DFT results

r²SCAN+rVV10 run on amorphous SbTeSe (atomic ratio Sb:Te:Se = 33:35:32) (remark: a learned potential made the glass; its conductivities tend to be high) finished: Cahill-Pohl minimum thermal conductivity at 300 K = 0.25 W/(m K), Cahill-Pohl minimum thermal conductivity at high temperature = 0.25 W/(m K), longitudinal speed of sound = 2.25 km/s, transverse speed of sound = 1.19 km/s
r²SCAN+rVV10 run on amorphous Al–Ta–O (37.3 at.% Al, 2 at.% Ta and 60.8 at.% O) (remark: a learned potential made the glass) finished: Cahill-Pohl minimum thermal conductivity at 300 K = 1.4 W/(m K), Cahill-Pohl minimum thermal conductivity at high temperature = 1.8 W/(m K), longitudinal speed of sound = 7.53 km/s, transverse speed of sound = 4.17 km/s
r²SCAN+rVV10 run on amorphous GeTeSe (atomic ratio Ge:Te:Se = 14:38:48) (remark: a learned potential made the glass; its conductivities tend to be high) finished: Cahill-Pohl minimum thermal conductivity at 300 K = 0.24 W/(m K), Cahill-Pohl minimum thermal conductivity at high temperature = 0.24 W/(m K), longitudinal speed of sound = 2.14 km/s, transverse speed of sound = 1.16 km/s
r²SCAN+rVV10 run on amorphous Si–Zr–Al–Mg–O–N (25.2 at.% Si, 6.4 at.% Zr, 3.4 at.% Al, 2.6 at.% Mg, 44.9 at.% O and 17.4 at.% N) (remark: a learned potential made the glass) finished: Cahill-Pohl minimum thermal conductivity at 300 K = 1.2 W/(m K), Cahill-Pohl minimum thermal conductivity at high temperature = 1.5 W/(m K), longitudinal speed of sound = 6.70 km/s, transverse speed of sound = 3.86 km/s
r²SCAN+rVV10 run on amorphous As22Se49S29 (remark: a learned potential made the glass; its conductivities tend to be high) finished: Cahill-Pohl minimum thermal conductivity at 300 K = 0.25 W/(m K), Cahill-Pohl minimum thermal conductivity at high temperature = 0.26 W/(m K), longitudinal speed of sound = 2.14 km/s, transverse speed of sound = 1.11 km/s
r²SCAN+rVV10 run on amorphous Zn–Sn–W–O (20.4 at.% Zn, 13.1 at.% Sn, 5 at.% W and 61.5 at.% O) (remark: a learned potential made the glass) finished: Cahill-Pohl minimum thermal conductivity at 300 K = 0.89 W/(m K), Cahill-Pohl minimum thermal conductivity at high temperature = 0.98 W/(m K), longitudinal speed of sound = 4.70 km/s, transverse speed of sound = 2.42 km/s
r²SCAN+rVV10 run on amorphous Ge36As20Se44 (remark: a learned potential made the glass; its conductivities tend to be high) finished: Cahill-Pohl minimum thermal conductivity at 300 K = 0.35 W/(m K), Cahill-Pohl minimum thermal conductivity at high temperature = 0.36 W/(m K), longitudinal speed of sound = 2.79 km/s, transverse speed of sound = 1.54 km/s
r²SCAN+rVV10 run on amorphous Zr–Hf–Ti–Lu–O (15.7 at.% Zr, 8.2 at.% Hf, 5.5 at.% Ti, 4.8 at.% Lu and 65.9 at.% O) (remark: a learned potential made the glass) finished: Cahill-Pohl minimum thermal conductivity at 300 K = 0.99 W/(m K), Cahill-Pohl minimum thermal conductivity at high temperature = 1.1 W/(m K), longitudinal speed of sound = 5.34 km/s, transverse speed of sound = 2.78 km/s
r²SCAN+rVV10 run on amorphous Si48B29H23 at 2.258 g/cm³ (remark: a learned potential made the glass) finished: Cahill-Pohl minimum thermal conductivity at 300 K = 1.4 W/(m K), Cahill-Pohl minimum thermal conductivity at high temperature = 1.8 W/(m K), longitudinal speed of sound = 8.16 km/s, transverse speed of sound = 4.55 km/s
r²SCAN+rVV10 run on amorphous Si68Ca32 oxynitride with 60% N (remark: a learned potential made the glass) finished: Cahill-Pohl minimum thermal conductivity at 300 K = 1.3 W/(m K), Cahill-Pohl minimum thermal conductivity at high temperature = 1.7 W/(m K), longitudinal speed of sound = 7.60 km/s, transverse speed of sound = 4.23 km/s
r²SCAN+rVV10 run on amorphous Al51B49 oxide (remark: a learned potential made the glass) finished: Cahill-Pohl minimum thermal conductivity at 300 K = 1.2 W/(m K), Cahill-Pohl minimum thermal conductivity at high temperature = 1.5 W/(m K), longitudinal speed of sound = 6.26 km/s, transverse speed of sound = 3.51 km/s
r²SCAN+rVV10 run on amorphous Si82P18 oxide (remark: a learned potential made the glass) finished: Cahill-Pohl minimum thermal conductivity at 300 K = 1.0 W/(m K), Cahill-Pohl minimum thermal conductivity at high temperature = 1.1 W/(m K), longitudinal speed of sound = 5.51 km/s, transverse speed of sound = 3.34 km/s